First-principles data

| Crystal | Space group | Case | Method | Remark | Change in net magnetic moment per vacancy [μB] |
|---|---|---|---|---|---|
| NaSr<sub>2</sub>CoN<sub>3</sub> | P2<sub>1</sub>/m | neutral N vacancy | DFT-r2SCAN | - | 1 |
| KTl<sub>2</sub>In<sub>3</sub>Se<sub>6</sub> | C2/m | neutral In vacancy | r2SCAN+rVV10 | - | 0.00 |
| Cs<sub>4</sub>AgI<sub>3</sub> | P4/mmm | neutral I vacancy | r2SCAN+rVV10 | unsure | 0.00 |
| Sr<sub>8</sub>Bi<sub>3</sub>SbTe<sub>2</sub> | Pm | neutral Te vacancy | r2SCAN+rVV10 | - | 0.00 |